Simulation summary

gas-phase dissociation VCl3(NMe2) → VCl2(NMe2) + Cl
functional: PBE0-D3(BJ)//ωB97X-D3(BJ)
remark: not checked against measurements
bond dissociation energy at 0 K: 3.42 eV

NH2 adsorbed on Ru(10-15) precovered with 8.9 O per nm², 1.35 nm² cell
functional: optB88-vdW//rev-vdW-DF2
remark: the same calculation in rev-vdW-DF2 missed its lab check on clean surfaces; the layer rearranges into a higher form than its reference, and a lower one may exist; the search may have missed a lower arrangement of the layer
formation energy (against NH3(g) and H2(g)): -0.88 eV
change in adsorption energy from the clean surface (positive if weaker): 0.40 eV

rhombohedral Sb2Te3 (R-3m), W on Sb's site
functional: DD-RSH-CAM
distance from the W atom to its nearest neighbour, Te (charge 0): 2.80 Å
displacement of the W atom from the lattice site (charge 0): 0.24 Å

pair of neutral P and Kr atoms in vacuum, lowest-lying electronic state obtained
functional: scalar-relativistic r2SCAN
energy of the next electron configuration found above the lowest (0.25 Å apart): 0.78 eV
energy of the next electron configuration found above the lowest (0.3 Å apart): 0.83 eV
energy of the next electron configuration found above the lowest (0.35 Å apart): 0.03 eV
energy of the next electron configuration found above the lowest (0.4 Å apart): 0.68 eV
energy of the next electron configuration found above the lowest (0.5 Å apart): 0.66 eV
energy of the next electron configuration found above the lowest (0.6 Å apart): 0.09 eV

tetragonal (P42/nmc) Hf0.5Zr0.5O2 with Gd on 3.12% of the cation sites, Sc on 3.12% of the cation sites and compensating vacancies on 1.56% of the O sites, stress-free, one quasi-random Hf15Zr15GdScO63 cell
functional: r2SCAN+rVV10
remark: this method missed its lab check
energy relative to the polar Pca21 phase: 22.7 meV per formula unit

rocksalt-structured AlN with substitutional Cr at a cation fraction of 41.7%, σ = 0, single SQS configuration, Al28Cr20N48
functional: r2SCAN
remark: not checked against measurements; an electronic state is unsure
lattice constant a: 4.104 Å

gas-phase ion-pair formation e⁻ + MgMe(NH2) → Mg(NH2)⁺ + CH3⁻ + e⁻
functional: CCSD(T)//ωB97X-D3(BJ)
remark: not checked against measurements
thermochemical threshold energy at 0 K: 9.78 eV

Ga2O3 with an amorphous structure, 13 non-hydroxyl O atoms (those within 4 Å of the defect) at interstitial H (charge -1; as a hydroxyl; nearest metals Ga at 2.6 Å, Ga at 2.6 Å, Ga at 2.8 Å, Ga at 2.9 Å and Ga at 3.1 Å)
functional: r2SCAN
remark: not checked against measurements; a learned potential made the glass; metals trap two of the electrons, and in HSE06 such forms are almost never as stable as charge +1; includes a lasting rearrangement of the glass; without the cell's charged background, about 0.2 eV higher per unit of positive charge
mean initial-state O 1s binding-energy shift (relative to the same atoms without the defect): 0.04 eV

the gas-phase dissociative electron attachment e⁻ + AlCpMe2 → AlMe2 + Cp⁻
functional: PBE0-D3(BJ)//ωB97X-D3(BJ)
remark: not checked against measurements
thermochemical threshold energy at 0 K: 1.58 eV

gas-phase reaction Al(CH3CH(CH3)O)(CH3)2 + cyclo[OSiH2OSiH2] → Al(OSiH2OSiH2CH3)(CH3CH(CH3)O)(CH3), second reactant: a molecular model of a siloxane ring of two Si; surface modeled: silica
functional: ωB97X-D3(BJ)
Al-C distance (reacting bond in the first reactant): 1.95 Å
Al-C Mayer bond order (reacting bond in the first reactant): 1.08
Hirshfeld charge on the Al in the first reactant: 0.61 e
Si-O distance (reacting bond in the second reactant): 1.68 Å
Si-O Mayer bond order (reacting bond in the second reactant): 1.06
Hirshfeld charge on the Si at the reaction site in the second reactant: 0.5 e

gaseous LaCl3(OMe2), name: trichloro(dimethyl ether)lanthanum
functional: PBE0-D3(BJ)//ωB97X-D3(BJ)
remark: not checked against measurements
vertical ionization energy: 10.13 eV
adiabatic ionization energy: 9.39 eV
adiabatic electron affinity: 0.66 eV
anion vertical detachment energy: 1.24 eV

the gas-phase dissociative ionization e⁻ + WCp → W + Cp⁺ + 2 e⁻
functional: r2SCAN-D4//ωB97X-D3(BJ)
remark: not checked against measurements; a ground state's spin is unsure; a structure keeps a stray imaginary mode
thermochemical threshold energy at 0 K: 11.38 eV

a free-standing (001) film of 6 cation layers cut from polar orthorhombic (Pca21) HfO2, polar axis c, 1×2 cell, with 2 × (OH⁻ added on the positive face and H⁺ added on the negative face), doped with 1 Mg for Hf and 1 O vacancy per 52 Å² cell, dopants in the middle layers
functional: one-shot HSE06 on r2SCAN+rVV10 orbitals and geometries
remark: not checked against measurements; the doped film is only metastable
solution energy (taking up rock-salt MgO and giving off monoclinic HfO2): 0.711 eV per Mg

amorphous In-Ga oxide (In:Ga = 1:2), Ga atom (bonded to 4 O; 3.72 Å from the defect) at an O vacancy (charge 0; the missing O was bonded to 1 In and 2 Ga; nearest metals Ga at 1.4 Å, Ga at 2.0 Å, In at 2.1 Å, Ga at 3.4 Å and Ga at 3.4 Å)
functional: r2SCAN
remark: not checked against measurements; a learned potential made the glass; with the core hole its sign may differ
initial-state Ga 1s binding-energy shift (relative to its element's mean in the defect-free film): 0.03 eV
initial-state Ga 1s binding-energy shift (relative to the same atom without the defect): -0.07 eV

Cl-passivated Si(001)-(2×1), reaction H(g) + Cl* → HCl(g) (abstraction by a radical) at a surface Ge atom next to Si, 2.36 nm² slab cell
functional: RPBE//r2SCAN+rVV10
remark: r2SCAN+rVV10 missed its lab check on barriers
activation barrier (from the adsorbed state): 0.05 eV
transition-state energy (relative to the separated reactants): 0.13 eV
reverse barrier (from the adsorbed products): 1.31 eV
overall barrier (largest rise from any state to a later one, desorption included): 0.13 eV

dissociation of adsorbed Ti(CH3NCH2) into adsorbed Ti and adsorbed CH3NCH2 on the Al-terminated Al3Ti(110) surface
functional: rev-vdW-DF2
remark: this method missed its lab check
activation barrier from the adsorbed reactant: 1.40 eV

Y,Ce-codoped t-HfO2 (P42/nmc) with 12.5% Y and 6.25% Ce on the cation sublattice and 3.12% of O sites vacant for charge compensation, σ = 0, single SQS configuration, Hf26Y4Ce2O62
functional: r2SCAN
remark: not checked against measurements; the tetragonal cell is distorted, and is tetragonal only on average
mean optical permittivity: 4.74

bare (111)-oriented iridium surface, Xe atom (bonded to Ir of the surface) of reacted XeF2 (split into Xe (on Ir) and 2 × F (on Ir)), at a coverage of 0.98/nm²
functional: r2SCAN ΔSCF on r2SCAN+rVV10 geometries
remark: not checked against measurements; other products may be lower
core-level Xe 3d5/2 binding-energy shift (relative to Xe bonded to 2 F in gaseous XeF2, after adding the adsorbate-free surface's work function): -4.98 eV
initial-state part of the Xe 3d5/2 shift (relative to Xe bonded to 2 F in gaseous XeF2, after adding the adsorbate-free surface's work function): -2.33 eV
final-state (screening) part of the Xe 3d5/2 shift (relative to Xe bonded to 2 F in gaseous XeF2, after adding the adsorbate-free surface's work function): -2.65 eV

reduced-density amorphous InGaZnO4 (ρ = 5.24 g cm⁻³), O atom (bonded to 2 In and 1 Ga at 1.87 to 2.15 Å), no defects, quench #8
functional: LAK on r2SCAN geometries
remark: such values missed their lab check; a learned potential made the glass
quadrupole coupling C_Q of ¹⁷O: 5.25 MHz

non-crystalline In–Ga–Zn oxide with [In]:[Ga]:[Zn] = 2:1:1, Ga atom (neighbours O at 1.78, 1.84 and 1.89 Å; H at 1.71 Å; nearest metal Zn at 2.98 Å; 1.71 Å from the defect) at an O vacancy holding one H (charge -1; as H on metal; the missing O was bonded to 1 In and 2 Ga; nearest metals Ga at 1.9 Å, In at 2.0 Å, Ga at 2.7 Å, Zn at 3.1 Å and Zn at 3.3 Å)
functional: r2SCAN
remark: not checked against measurements; a learned potential made the glass; it may ionize in a larger cell; metals trap two of the electrons, and in HSE06 such forms are almost never as stable as charge +1; without the cell's charged background, about 0.2 eV higher per unit of positive charge; with the core hole its sign may differ
initial-state Ga 1s binding-energy shift (relative to its element's mean in the defect-free film): 0.43 eV
initial-state Ga 1s binding-energy shift (relative to the same atom without the defect): 0.41 eV

HF/NiAl(110) adsorption system with a bare substrate, 1.08 intact molecules per nm²
functional: r2SCAN+rVV10
net Bader charge on the adsorbate: -0.12 e
work function change on adsorption: -0.08 eV

perovskite cell of 8 SrTiO3 units with 4 of its strontium atoms replaced by calcium, 0% biaxially strained (111) film modeled by one SQS, P1 space group, pseudocubic axes ordered a ≤ b ≤ c
functional: PBEsol
remark: not checked against measurements
lattice constant a: 3.845 Å
lattice constant b: 3.853 Å
lattice constant c: 3.889 Å
volume per formula unit: 57.61 Å³

diamond cubic Si, pair made of substitutional N and substitutional Se, charge 0, C3v symmetry, local vibrational mode: the only one, 2-fold degenerate
functional: r2SCAN
remark: a nearby empty level may soften the modes too much
harmonic wavenumber: 672 cm-1
harmonic wavenumber (64-site cell, one k-point): 653 cm-1
harmonic wavenumber (¹⁵N in place of ¹⁴N at the defect's N): 654 cm-1

amorphous In-Ga-Zn oxide (In:Ga:Zn = 5:1:3), O atom (neighbours Ga at 1.85 Å (which has 4 O), In at 2.06 Å (4 O), In at 2.14 Å (5 O); 2.52 Å from the defect) at an O vacancy (charge 0; the missing O was bonded to 4 In; nearest metals In at 1.8 Å, In at 2.2 Å, In at 2.3 Å, In at 2.5 Å and In at 3.7 Å)
functional: LAK ΔSCF on r2SCAN geometries
remark: not checked against measurements; a learned potential made the glass
core-level O 1s binding-energy shift (relative to its element's mean in the defect-free film): 0.17 eV

amorphous SiO2 surface with a coverage of 4.1 OH/nm², etch step (*O)SiF3 + MeOH(g) → *OH + SiF3(OCH3)(g) (MeOH breaking the last Si-O back bond; once the site has reacted with 2 HF), four-coordinate Si site, Si-F = 1.56/1.57/1.57 Å and Si-O = 1.60 Å in the initial state, 1.60 Å bond dissociates, 1.45 nm² periodic cell
functional: HSE06-D3(BJ)//r2SCAN+rVV10 with a ωB97M-V cluster correction
remark: not checked against measurements; one patch of a glass that a learned potential made; one site of one small amorphous model; the surface is metastable, as it has a lower form
adsorption energy before reaction (negative if bound): -0.73 eV
reaction energy (from the separated reactants to the separated products): 0.32 eV
reaction energy (from the separated reactants to the adsorbed products, before desorption): -0.34 eV

gas-phase reaction [V(SH)4]2 → 2 V(SH)4
functional: CCSD(T)//PBE0-D3(BJ)
remark: not checked against measurements; a ground state's spin is unsure; a large T1 diagnostic
dissociation enthalpy at 298 K: 98.2 kJ/mol

the aqueous cleavage of the Si-O bond of Si(CH3)2(OH)-OSiH3 (a cluster model of a low-k organosilicate) by HF, 3 further explicit waters, etchant at 1 mol/L, an alternative to the lowest path found, associative path
functional: DLPNO-CCSD(T)/CBS//B3LYP-D4 plus ωB97M-V/SMD solvation
remark: this method missed its lab check
Gibbs energy barrier at 25 °C (largest rise from the reactants or any minimum reached first): 95.1 kJ/mol

[In(C2H7O7P2)(H2O)4]²⁺(aq), octahedral, singlet, ligand bound by 2 phosphoryl O, protonated at alcohol O and phosphoryl O ×3; ligand, in any protonation state: 1-hydroxyethane-1,1-diphosphonate
functional: ωB97M-V/SMD//B3LYP-D4 with no outer waters
intrinsic atomic orbital charge on In: 1.68 e
intrinsic atomic orbital charge on the 1-hydroxyethane-1,1-diphosphonate ligand: -0.40 e
mean intrinsic atomic orbital charge per water ligand: 0.18 e
intrinsic atomic orbital charge on the most positive H: 0.457 e

ordinary In–O bond in the vicinity of the interface of amorphous Al2O3 on amorphous In3GaZn2O8, 3.3 Å into the amorphous In3GaZn2O8 from interface 2, total charge 0, reaction: among the atoms of In-O + HF, a step that breaks Zn-O and O-H and forms Zn-O, Zn-O and O-H
functional: HSE06
remark: one path at one site in one model; a more direct path may be much lower; not checked against measurements
forward barrier: 1.07 eV
reverse barrier: 1.36 eV

hydrogen interstitial (H_i) in a-In-Ga-Zn-O with In:Ga:Zn = 3:1:1, 168-atom model no. 5
functional: HSE06 (relaxed in HSE06) + transition-state theory with r2SCAN prefactors
remark: a learned potential made the glass; the activation energy is too high, to judge by measurements
activation energy of the defect's diffusivity (charge +1, 100 to 400 °C): 1.31 eV
log10 of the diffusivity's Arrhenius prefactor in cm²/s (charge +1, 100 to 400 °C): -0.6

hydroxylated monoclinic ZrO2(-111), with 4.5 bridging OH per nm², reaction [C4H10O3P]H* + MoO2Cl2 → [C4H10O3P]MoO2Cl* + HCl at a full inhibitor layer of butylphosphonic acid (bound by BuPO3H2 + OH* → PC4H10O3* + H2O; 4.5 per nm²), 1.33 nm² cell, gas at 10 Pa
functional: transition-state theory on optB88-vdW//r2SCAN+rVV10
remark: not checked against measurements; a chelated product may be lower; the reference layer relaxed to a lower form; the separated products may be too high; with estimated vibrations
Arrhenius activation energy of desorption of the gaseous product (400 °C): 0.51 eV
log10 of the rate constant of desorption of the gaseous product in s⁻¹ (400 °C): 11.2

P21/c Hf0.5Zr0.5O2 with 6.25% of the cations replaced by Si, lattice-matched to the polar phase's (111) plane under -3% biaxial strain, own minimum-energy orientation, cation disorder from a single Hf15Zr15Si2O64 SQS
functional: r2SCAN+rVV10
remark: the monoclinic phase is strongly distorted
mean Bader charge of Si: 3.31 e
mean Bader charge of Hf: 2.72 e
mean Bader charge of Zr: 2.68 e
mean Bader charge of O: -1.37 e